SevenNet-0 (machine-learned potential) predicts that Zr3Nb3Hg2 (R32) (1 + 1 superlattice) has a volume per atom of 20.4 Å3/atom. RPBE predicts that fcc La has a theoretical band gap of 0.00 eV. Experiment gives it a band gap of 0 eV (fcc, a metal, no gap). PET-OMAD-S (machine-learned potential) gives KSbSn (P63mc) an elastic constant C44 of 13.83 GPa, a Poisson's ratio νH in the Hill approximation of 0.259, an isotropic aggregate VP of 2.990 km/s, an aggregate shear-wave velocity VS of 1.705 km/s and a Debye temperature from elastic wave velocities of 171.5 K. DFT (PBEsol) predicts that a sheet of Bi2GeSeTe3 (bilayer, parallel stacking, Te over Bi) has a theoretical band gap of 0.00 eV.